DFT results

UHfN2 [I4_1/amd] / r2SCAN / heat of formation -1.66 eV/atom